Relaxed structures from a DFT study of these cases:
- (2,4-dimethylpentadienyl)(ethylcyclopentadienyl)ruthenium adsorbed on bare cubic TaN(100), distorted
- the reaction Ru(EtCp)(dmpd) → C14H19Ru* + H* (by C-H scission, on the surface's metal atoms; Ru(EtCp)(dmpd) = (2,4-dimethylpentadienyl)(ethylcyclopentadienyl)ruthenium) on bare cubic TaN(100), distorted
- the reaction Ru(EtCp)(dmpd) → C14H19Ru* + H* (by C-H scission, with the H going to the surface's N; Ru(EtCp)(dmpd) = (2,4-dimethylpentadienyl)(ethylcyclopentadienyl)ruthenium) on bare cubic TaN(100), distorted
- the reaction Ru(EtCp)(dmpd) → Ru(EtCp)* + dmpd* (Ru(EtCp)(dmpd) = (2,4-dimethylpentadienyl)(ethylcyclopentadienyl)ruthenium) on bare cubic TaN(100), distorted

They can include metastable forms and reference structures, such as a clean host or a free molecule. Learned potentials proposed many of the starting structures, and made any amorphous part.

A slab (C14H20N48RuTa48), relaxed in r2SCAN+rVV10 with the first 32 atoms held:
131
Lattice="12.4087 0 0 0 12.4087 0 0 0 27.5" pbc="T T F"
N 0 0 6
N 3.102 0 6
N 6.204 0 6
N 9.306 0 6
Ta 1.551 1.551 6
Ta 4.653 1.551 6
Ta 7.755 1.551 6
Ta 10.858 1.551 6
N 0 3.102 6
N 3.102 3.102 6
N 6.204 3.102 6
N 9.306 3.102 6
Ta 1.551 4.653 6
Ta 4.653 4.653 6
Ta 7.755 4.653 6
Ta 10.858 4.653 6
N 0 6.204 6
N 3.102 6.204 6
N 6.204 6.204 6
N 9.306 6.204 6
Ta 1.551 7.755 6
Ta 4.653 7.755 6
Ta 7.755 7.755 6
Ta 10.858 7.755 6
N 0 9.306 6
N 3.102 9.306 6
N 6.204 9.306 6
N 9.306 9.306 6
Ta 1.551 10.858 6
Ta 4.653 10.858 6
Ta 7.755 10.858 6
Ta 10.858 10.858 6
N 7.741 10.666 8.045
Ta 0.14 0.077 8.114
N 4.716 1.398 8.109
N 10.788 1.39 8.126
N 7.737 1.746 8.115
Ta 6.017 3.141 8.148
Ta 12.257 3.062 8.123
N 1.51 4.497 8.119
N 10.891 4.803 8.137
N 4.633 4.868 8.099
Ta 6.395 6.187 8.141
Ta 9.136 6.195 8.097
N 4.655 7.56 8.104
N 10.823 7.598 8.11
N 1.55 7.946 8.051
Ta 6.051 9.276 8.119
Ta 12.24 9.292 8.117
N 1.518 10.734 8.117
N 4.699 11.013 8.108
N 10.888 11.055 8.103
Ta 3.03 0.021 8.226
N 1.591 1.754 8.161
Ta 3.255 3.12 8.197
N 7.734 4.472 8.153
Ta 0.128 6.258 8.161
N 7.748 7.879 8.17
Ta 3.232 9.295 8.22
Ta 9.445 9.311 8.216
Ta 6.403 12.394 8.167
Ta 9.415 3.144 8.298
Ta 2.937 6.235 8.273
Ta 9.151 12.386 8.264
Ta 1.678 1.486 10.25
Ta 4.539 1.488 10.235
Ta 7.811 1.485 10.212
Ta 10.784 1.561 10.22
Ta 4.575 4.65 10.191
Ta 1.658 4.757 10.209
Ta 4.553 7.813 10.185
Ta 1.659 11.015 10.222
Ta 4.504 10.983 10.225
Ta 10.761 4.523 10.289
Ta 7.873 4.593 10.344
N 6.236 6.257 10.342
N 9.322 6.29 10.268
N 0.088 9.337 10.26
N 6.127 9.288 10.285
Ta 10.731 10.668 10.255
Ta 7.713 10.83 10.333
N 0.001 0.013 10.372
N 6.178 0.028 10.443
N 0.011 3.089 10.358
N 6.189 3.121 10.399
N 12.384 6.208 10.368
Ta 1.604 7.715 10.394
N 9.113 9.2 10.365
N 3.062 9.37 10.537
N 3.078 3.121 10.6
N 3.193 6.211 10.641
Ta 10.839 7.879 10.569
N 9.341 12.356 10.59
N 9.244 2.977 10.668
Ta 7.744 7.741 10.845
N 3.105 0.038 10.953
H 1.53 7.638 12.183
Ru 9.427 6.005 12.31
C 10.917 8.98 12.446
H 11.408 3.62 12.48
C 7.426 10.379 12.49
C 7.392 8.863 12.707
H 11.816 9.514 12.776
H 6.463 10.802 12.805
H 5.236 8.703 12.947
C 10.788 4.354 12.988
C 8.638 8.171 13.116
H 8.189 10.871 13.1
H 8.857 3.251 13.3
C 9.883 8.975 13.328
H 12.234 6.034 13.369
C 6.157 8.355 13.436
C 9.469 4.114 13.512
H 6.124 7.26 13.48
C 11.279 5.569 13.568
H 8.407 7.596 14.009
C 9.136 5.174 14.394
C 10.267 6.058 14.418
H 6.123 8.736 14.467
C 9.932 9.689 14.652
H 10.816 10.321 14.731
H 7.088 4.756 14.753
H 9.04 10.301 14.812
H 10.328 6.976 14.979
C 7.922 5.251 15.26
H 7.625 6.295 15.402
H 9.949 8.973 15.483
H 8.429 3.554 16.517
C 8.162 4.606 16.628
H 8.979 5.103 17.153
H 7.268 4.668 17.25

A slab (C14H20N48RuTa48), relaxed in r2SCAN+rVV10 with the first 32 atoms held:
131
Lattice="12.4087 0 0 0 12.4087 0 0 0 27.5" pbc="T T F"
N 0 0 6
N 3.102 0 6
N 6.204 0 6
N 9.306 0 6
Ta 1.551 1.551 6
Ta 4.653 1.551 6
Ta 7.755 1.551 6
Ta 10.858 1.551 6
N 0 3.102 6
N 3.102 3.102 6
N 6.204 3.102 6
N 9.306 3.102 6
Ta 1.551 4.653 6
Ta 4.653 4.653 6
Ta 7.755 4.653 6
Ta 10.858 4.653 6
N 0 6.204 6
N 3.102 6.204 6
N 6.204 6.204 6
N 9.306 6.204 6
Ta 1.551 7.755 6
Ta 4.653 7.755 6
Ta 7.755 7.755 6
Ta 10.858 7.755 6
N 0 9.306 6
N 3.102 9.306 6
N 6.204 9.306 6
N 9.306 9.306 6
Ta 1.551 10.858 6
Ta 4.653 10.858 6
Ta 7.755 10.858 6
Ta 10.858 10.858 6
N 7.765 4.521 8.049
N 4.595 1.311 8.082
N 10.806 1.372 8.132
N 1.651 1.704 8.095
N 7.834 1.746 8.113
Ta 9.467 3.128 8.136
N 1.658 4.462 8.103
N 4.686 4.835 8.134
N 10.85 4.839 8.109
Ta 6.397 6.234 8.125
Ta 9.128 6.233 8.101
N 4.622 7.56 8.112
N 10.892 7.566 8.1
N 1.469 7.94 8.108
Ta 5.98 9.263 8.1
N 1.467 10.658 8.113
N 7.666 10.669 8.087
N 4.692 11.033 8.118
N 10.83 11.058 8.105
Ta 0.137 0.017 8.157
Ta 6.371 0.038 8.168
Ta 3.336 3.089 8.241
Ta 6.09 3.068 8.179
Ta 12.346 3.093 8.187
Ta 0.179 6.17 8.16
Ta 2.955 6.232 8.212
N 7.724 7.935 8.2
Ta 3.199 9.288 8.227
Ta 12.189 9.327 8.188
Ta 2.921 12.35 8.155
Ta 9.122 12.391 8.182
Ta 9.364 9.288 8.266
Ta 4.598 1.423 10.23
Ta 1.398 1.625 10.223
Ta 10.951 1.665 10.218
N 6.584 3.605 10.177
Ta 1.427 4.536 10.22
Ta 11.016 4.528 10.211
Ta 1.622 7.703 10.205
Ta 10.777 7.875 10.205
Ta 4.502 10.72 10.203
Ta 1.595 10.78 10.209
Ta 10.862 10.835 10.212
Ta 7.836 10.964 10.181
Ta 7.641 1.698 10.264
Ta 4.559 4.446 10.308
N 9.372 6.199 10.257
Ta 4.569 7.832 10.339
N 6.164 9.355 10.269
N 9.295 0.135 10.439
N 9.352 3.159 10.402
N 12.383 6.241 10.446
N 6.275 6.331 10.359
N 6.148 12.313 10.365
N 2.996 3.041 10.472
N 3.121 6.07 10.482
Ta 7.871 7.983 10.547
N 12.396 9.302 10.489
N 3.053 12.384 10.484
N 12.385 12.366 10.483
N 2.988 9.272 10.743
N 9.35 9.494 10.709
Ta 7.751 5.056 10.875
N 12.401 3.091 10.965
Ru 5.959 2.86 11.969
H 10.45 6.816 12.591
C 4.992 7.652 12.635
H 2.448 1.159 12.693
H 5.216 6.59 12.724
C 8.32 7.256 12.666
H 4.701 10.227 12.712
C 7.883 5.821 12.906
C 7.44 8.395 12.924
H 10.075 8.528 12.968
C 6.055 8.563 12.972
H 2.795 3.661 13.095
C 9.752 7.492 13.115
H 4.047 7.911 13.117
H 7.989 9.301 13.176
H 6.365 10.709 13.158
H 4.714 0.465 13.286
C 5.593 9.951 13.308
C 5.206 1.399 13.52
H 8.661 5.273 13.454
H 6.969 5.751 13.491
C 2.209 1.664 13.638
H 1.15 1.926 13.627
H 7.362 0.803 13.656
C 6.608 1.572 13.729
C 4.551 2.646 13.774
C 3.072 2.902 13.835
C 6.829 2.927 14.099
C 5.567 3.587 14.117
H 9.882 7.258 14.181
H 7.782 3.369 14.343
H 5.26 10.003 14.349
H 2.373 0.929 14.429
H 5.387 4.614 14.399
H 2.845 3.341 14.813

A slab (C14H20N48RuTa48), relaxed in r2SCAN+rVV10 with the first 32 atoms held:
131
Lattice="12.4087 0 0 0 12.4087 0 0 0 27.5" pbc="T T F"
N 0 0 6
N 3.102 0 6
N 6.204 0 6
N 9.306 0 6
Ta 1.551 1.551 6
Ta 4.653 1.551 6
Ta 7.755 1.551 6
Ta 10.858 1.551 6
N 0 3.102 6
N 3.102 3.102 6
N 6.204 3.102 6
N 9.306 3.102 6
Ta 1.551 4.653 6
Ta 4.653 4.653 6
Ta 7.755 4.653 6
Ta 10.858 4.653 6
N 0 6.204 6
N 3.102 6.204 6
N 6.204 6.204 6
N 9.306 6.204 6
Ta 1.551 7.755 6
Ta 4.653 7.755 6
Ta 7.755 7.755 6
Ta 10.858 7.755 6
N 0 9.306 6
N 3.102 9.306 6
N 6.204 9.306 6
N 9.306 9.306 6
Ta 1.551 10.858 6
Ta 4.653 10.858 6
Ta 7.755 10.858 6
Ta 10.858 10.858 6
Ta 6.408 0.015 8.134
N 4.69 1.386 8.144
N 10.894 1.379 8.111
N 1.505 1.737 8.121
Ta 6.032 3.144 8.069
N 1.569 4.473 8.111
N 10.819 4.859 8.063
Ta 0.162 6.206 8.135
Ta 6.373 6.235 8.135
Ta 9.096 6.247 8.095
N 4.614 7.578 8.075
N 10.878 7.587 8.083
N 1.522 7.95 8.128
Ta 6.006 9.283 8.117
N 1.554 10.672 8.134
N 7.73 10.674 8.11
N 10.84 11.024 8.131
N 4.68 11.051 8.122
Ta 0.166 12.385 8.11
Ta 2.984 0.02 8.22
Ta 9.181 0.009 8.215
N 7.729 1.75 8.174
Ta 9.402 3.121 8.223
Ta 12.238 3.134 8.168
N 7.747 4.541 8.153
N 4.626 4.844 8.16
N 7.71 7.936 8.185
Ta 12.233 9.323 8.153
Ta 3.261 3.101 8.252
Ta 2.964 6.23 8.258
Ta 3.247 9.308 8.256
Ta 9.38 9.269 8.288
Ta 10.857 4.612 10.149
Ta 1.593 1.504 10.209
Ta 10.744 1.632 10.203
N 6.271 3.177 10.167
Ta 1.54 4.681 10.203
Ta 1.627 7.694 10.22
Ta 10.797 7.894 10.189
Ta 4.54 10.81 10.209
Ta 1.628 10.899 10.215
Ta 10.785 10.896 10.231
Ta 7.831 11.004 10.204
N 6.196 0.017 10.327
Ta 4.555 1.59 10.307
Ta 7.833 1.608 10.316
Ta 4.511 4.542 10.336
N 6.236 6.222 10.302
N 9.329 6.207 10.253
Ta 4.614 7.809 10.323
N 6.202 9.386 10.274
N 12.405 0.015 10.399
N 12.388 6.243 10.426
N 0.001 9.37 10.416
N 12.389 3.084 10.467
N 9.269 3.238 10.549
N 2.944 3.096 10.599
N 3.119 6.157 10.604
Ta 7.897 7.882 10.564
N 3.017 9.303 10.636
N 3.149 0.018 10.657
N 9.341 0.063 10.691
N 9.309 9.448 10.681
Ta 7.648 4.735 10.758
Ru 6.023 2.961 12.125
H 10.495 6.701 12.581
C 8.377 7.17 12.628
C 5.035 7.623 12.603
C 7.921 5.722 12.737
H 5.234 6.556 12.706
H 4.801 10.197 12.701
H 2.393 1.295 12.831
C 7.505 8.303 12.928
C 6.125 8.507 12.945
H 10.142 8.412 12.987
C 9.801 7.375 13.108
H 4.101 7.904 13.096
H 6.476 10.648 13.136
H 2.859 3.781 13.208
H 8.066 9.201 13.186
H 4.622 0.513 13.338
H 8.677 5.141 13.284
H 7.002 5.647 13.314
C 5.691 9.903 13.29
C 5.158 1.415 13.599
H 7.284 0.72 13.677
C 6.568 1.521 13.783
C 2.181 1.82 13.771
H 1.135 2.132 13.758
C 4.567 2.687 13.881
C 3.103 3.016 13.953
C 6.859 2.857 14.195
C 5.63 3.574 14.244
H 9.912 7.123 14.172
H 5.37 9.957 14.336
H 7.834 3.25 14.433
H 5.502 4.602 14.549
H 2.308 1.087 14.571
H 2.907 3.474 14.929

A slab (C14H20N48RuTa48), relaxed in r2SCAN+rVV10 with the first 32 atoms held:
131
Lattice="12.4087 0 0 0 12.4087 0 0 0 27.5" pbc="T T F"
N 0 0 6
N 3.102 0 6
N 6.204 0 6
N 9.306 0 6
Ta 1.551 1.551 6
Ta 4.653 1.551 6
Ta 7.755 1.551 6
Ta 10.858 1.551 6
N 0 3.102 6
N 3.102 3.102 6
N 6.204 3.102 6
N 9.306 3.102 6
Ta 1.551 4.653 6
Ta 4.653 4.653 6
Ta 7.755 4.653 6
Ta 10.858 4.653 6
N 0 6.204 6
N 3.102 6.204 6
N 6.204 6.204 6
N 9.306 6.204 6
Ta 1.551 7.755 6
Ta 4.653 7.755 6
Ta 7.755 7.755 6
Ta 10.858 7.755 6
N 0 9.306 6
N 3.102 9.306 6
N 6.204 9.306 6
N 9.306 9.306 6
Ta 1.551 10.858 6
Ta 4.653 10.858 6
Ta 7.755 10.858 6
Ta 10.858 10.858 6
Ta 2.925 0.011 8.133
N 4.654 1.37 8.123
N 10.902 1.378 8.105
N 1.579 1.739 8.115
N 7.71 1.726 8.101
Ta 3.3 3.107 8.131
Ta 9.464 3.061 8.108
N 1.574 4.469 8.104
N 7.759 4.494 8.106
N 10.855 4.8 8.123
N 4.633 4.867 8.102
Ta 2.916 6.215 8.141
Ta 9.146 6.224 8.119
N 4.653 7.58 8.114
N 10.874 7.599 8.089
N 7.771 7.943 8.103
N 1.582 7.957 8.119
Ta 3.318 9.323 8.125
Ta 9.486 9.312 8.105
N 1.596 10.672 8.116
N 7.788 10.733 8.12
N 10.861 11.042 8.123
N 4.65 11.061 8.117
Ta 0.149 0.013 8.231
Ta 9.164 0.051 8.17
Ta 6.05 3.116 8.21
Ta 0.138 6.216 8.226
Ta 6.108 9.335 8.226
Ta 6.345 -0.001 8.334
Ta 12.285 3.07 8.293
Ta 6.353 6.229 8.277
Ta 12.299 9.301 8.264
Ta 4.753 1.534 10.222
Ta 1.472 1.556 10.224
N 9.25 3.129 10.236
Ta 4.698 4.642 10.197
Ta 1.493 4.669 10.202
Ta 4.697 7.73 10.198
Ta 1.477 7.775 10.211
Ta 10.994 10.814 10.206
Ta 1.495 10.884 10.21
Ta 4.739 10.876 10.216
Ta 7.755 1.44 10.3
Ta 10.969 4.608 10.275
Ta 7.628 4.684 10.281
N 9.369 6.304 10.285
Ta 7.654 7.666 10.326
N 9.308 9.311 10.269
N 3.09 0.018 10.412
Ta 10.897 1.689 10.41
N 3.14 3.087 10.398
N 3.069 6.212 10.42
Ta 10.938 7.893 10.381
N 3.14 9.323 10.381
Ta 7.706 10.864 10.365
N 9.374 12.368 10.36
N 6.229 3.093 10.536
N 0 6.224 10.532
N 6.18 9.283 10.48
N 12.384 0.03 10.61
N 0.091 3.134 10.698
N 6.09 6.185 10.657
N 0.117 9.354 10.695
N 6.169 12.4 10.727
Ru 9.28 5.151 12.134
C 10.184 2.065 12.571
C 10.613 7.817 12.575
H 8.461 0.579 12.695
C 8.754 1.624 12.733
C 8 7.683 12.72
C 8.119 10.29 12.679
H 9.205 10.333 12.722
C 7.511 9.014 12.903
H 11.493 7.333 13.024
H 10.616 8.84 12.988
H 10.877 1.411 13.127
H 7.232 6.98 13.06
C 9.371 7.09 13.056
H 5.49 8.233 13.08
H 5.591 10.014 13.076
H 6.088 0.516 13.166
H 5.978 3.033 13.156
C 10.18 3.447 13.185
H 7.644 11.082 13.259
C 8.027 2.578 13.426
C 6.091 9.094 13.394
H 11.098 3.834 13.621
C 8.876 3.706 13.734
C 6.609 2.502 13.885
C 6.071 1.091 14.095
H 5.038 1.12 14.446
H 6.112 9.089 14.489
H 8.655 4.326 14.595
C 9.429 6.86 14.569
H 6.667 0.553 14.836
H 6.522 3.079 14.812
H 10.284 6.235 14.846
H 8.517 6.401 14.958
H 9.552 7.828 15.074
